Computed values

1. tetragonal Ni12CuAl3 [P4/mmm]: r²SCAN + spin-orbit coupling magnetic anisotropy constant K 0.0074 MJ/m³, magnetocrystalline anisotropy energy 0.0007 meV per magnetic atom
2. triclinic NiPd8Au2 [P-1]: r²SCAN unsigned quadrupole coupling constant (QCC) of Au 32.8 MHz, position of the highest-frequency peak in the gold NQR spectrum 18.7 MHz
3. monoclinic Mg3Te2Se [Cc]: r²SCAN+rVV10 root-mean-square displacement of Mg along one axis at 0 K 0.063 angstrom, root-mean-square displacement of Te along one axis at 0 K 0.044 angstrom, root-mean-square displacement of Se along one axis at 0 K 0.047 angstrom
4. rhombohedral KBa3NpS6 [R-3c]: r²SCAN+rVV10 calculated band-gap energy (incl. SOC) 0.55 eV
5. monoclinic GdMoN3 [C2/c]: r²SCAN N rms displacement from equilibrium along a, ⟨u_a²⟩^(1/2), at 298 K 0.091 angstrom, √⟨u_b²⟩ of N at 298 K 0.094 angstrom, u_rms of N along c at 298 K 0.089 angstrom
6. orthorhombic Y4IrTe3 [Cmmm]: r²SCAN+rVV10 DOS(E_F) (with SOC) 0.42 per eV per atom
7. hexagonal germanium dioxide, P(Ge)–H(i) pair: HSE (remark: shallow levels aren't counted) maximum stable charge 2 e
8. orthorhombic TaV2B4 [Immm]: r²SCAN lowest principal unscreened plasma frequency 4.62 eV, lowest plasmon energy 23.06 eV
9. BaYAgTeSe2 [Cmcm], holes: HSE06 + spin-orbit coupling S (300 K, doping 1e+21 cm⁻³) 27 μV/K
10. tetragonal Sr3RhTiO7 [I4mm]: r²SCAN Curie temp. 226 K
11. ilmenite-type TiSnO3, point defect Al(Ti), under the most favorable growth conditions for the defect: r²SCAN+rVV10 with HSE06 band edges defect formation energy of the 0 charge state for E_F at the valence band edge 1.11 eV, defect formation energy of the -1 charge state for E_F at the valence band edge 1.13 eV
12. FeAl2Si2 [C2/m]: r²SCAN ρλ product along the least favorable axis 27.8 ×10⁻¹⁶ Ω m²
13. Sr3Mn2O7 [I4/mmm]: r²SCAN + spin-orbit coupling local orbital moment on Mn for spin quantisation along the c axis -0.016 μ_B, orbital magnetic moment of manganese with spins along [110] -0.014 μ_B
14. monoclinic Ba8RhAu2Zn [P2/m]: r²SCAN quadrupole asymmetry parameter for zinc 0.65
15. monoclinic lithium orthoantimonate (Li3SbO4) [P2/c], point defect C(O), 4g site at (0.28, 0.4, 0.51): r²SCAN with HSE06 band edges E(+2/0) - E_VBM 2.72 eV, E_CBM - E(+2/0) 2.43 eV
16. trigonal Mg4Sb2O9 [P-3c1], point defect Fe(Mg), crystallographic site 4d, x/a = 1/3, y/b = 2/3, z/c = 0.31: r²SCAN with HSE06 band edges E(+3/+2) - E_VBM 0.73 eV, E(+2/+1) - E_VBM 0.95 eV
17. orthorhombic Cu2CdGeSe2S2 [Fmm2], p-type carriers: HSE06 + spin-orbit coupling S (900 K, doping 1e+18 cm⁻³) 722 μV/K, S (900 K, doping 1e+19 cm⁻³) 528 μV/K, S (900 K, doping 1e+20 cm⁻³) 335 μV/K, S (900 K, doping 1e+21 cm⁻³) 165 μV/K
18. orthorhombic ZrFe5B2 [Immm]: r²SCAN + spin-orbit coupling m_L(Zr) with spins along the a direction -0.020 μ_B, m_L(B) with spins along the a direction -0.003 μ_B, local orbital moment on Zr for spin quantisation along the c axis -0.020 μ_B, local orbital moment on B for spin quantisation along the c axis -0.003 μ_B
19. AgGaS2(101) grown on MgGeP2(101), fit 2: r²SCAN+rVV10 work of separation per unit interface area 0.96 J m-2, interfacial dipole step Δ_dip 0.77 eV
20. tetragonal LiAuIn2Te4 [I-42m]: r²SCAN+rVV10 EFG tensor eigenvalue V_zz for Au -2.51 ×10²¹ V/m², quadrupole asymmetry parameter for gold 0.00
21. orthorhombic Ti2SnTaO8 [Cmmm]: r²SCAN+U shifted to the HSE06 gap direct absorption coefficient at 589 nm 5.6 per μm
22. orthorhombic Sr2InGaS5 [Cmc2_1]: r²SCAN root-mean-square displacement of Sr along one axis at 298 K 0.110 angstrom, root-mean-square displacement of In along one axis at 298 K 0.107 angstrom, root-mean-square displacement of Ga along one axis at 298 K 0.099 angstrom, root-mean-square displacement of S along one axis at 298 K 0.106 angstrom
23. tetragonal Li3CuO3 [P4_2/mnm], p-type carriers: HSE06 + spin-orbit coupling (remark: The holes are so heavy that they may hop rather than move in bands, which the calculation assumes) S (600 K, doping 1e+18 cm⁻³) 857 μV/K, S (600 K, doping 1e+19 cm⁻³) 659 μV/K, S (600 K, doping 1e+20 cm⁻³) 460 μV/K, S (600 K, doping 1e+21 cm⁻³) 262 μV/K
24. tetragonal FeCo [P4mm]: r²SCAN + spin-orbit coupling magnetocrystalline anisotropy energy -0.020 meV per magnetic atom
25. monoclinic Ag3Sc(AsO4)2 [C2/m]: GW (G0W0 from r²SCAN) calculated bandgap 3.43 eV
26. triclinic zinc molybdate (ZnMoO4) [P-1], 300 K: r²SCAN κ_L,a 1.6 W m-1 K-1, lattice thermal conductivity along [010] 1.4 W m-1 K-1, c-axis phonon thermal conductivity k_ph 1.4 W m-1 K-1
27. tetragonal HfTaIr2 [P4/mmm]: r²SCAN EFG tensor eigenvalue V_zz for Hf -8.38 ×10²¹ V/m², unsigned quadrupole coupling constant (QCC) of Hf 683 MHz, position of the highest-frequency peak in the hafnium NQR spectrum 146 MHz, EFG tensor eigenvalue V_zz for Ta 6.13 ×10²¹ V/m²
28. monoclinic Bi6HfO8(PO4)2 [C2], point defect O(i), under the most favorable growth conditions for the defect: r²SCAN with HSE06 band edges defect formation energy of the +2 charge state for E_F at the valence band edge 0.74 eV
29. monoclinic SrCuSbTe3 [P2_1/m], p-type carriers: HSE06 + spin-orbit coupling S (300 K, doping 1e+21 cm⁻³) 27 μV/K
30. sulvanite Cu3NbS4 [P-43m], on the r2SCAN structure: G0W0 from r²SCAN calculated bandgap 2.77 eV
31. cubic ZrO2(111) grown on InSb(111)A: r²SCAN+rVV10 interface dipole (ID) -0.48 eV
32. trigonal Pu2N2Se [P-3m1]: r²SCAN magnetization M 1.60 μB per atom